Crystal & Case & Functional & Remark & Stable charge with the Fermi level at the VBM of amorphous In3GaZn2O8 [e] & Stable charge with the Fermi level at the CBM of amorphous In3GaZn2O8 [e] \\
\hline
Zn-on-Hf substitutional defect near the amorphous HfO$_2$/amorphous In$_3$GaZn$_2$O$_8$ heterointerface & d = 5.4 Å from interface 1 into a-HfO$_2$, local coordination 6 × O & TASK & one site in one model; shallow levels aren't counted & 0.00 & -2 \\
In-on-Al substitutional defect near the amorphous Al$_2$O$_3$/amorphous In$_3$GaZn$_2$O$_8$ heterointerface & d = 0.3 Å from interface 1 into a-Al$_2$O$_3$, local coordination 4 × O & DFT-HSE06 & one site in one model; shallow levels aren't counted; a charge may be bound only by the small cell & 1 & 0.00 \\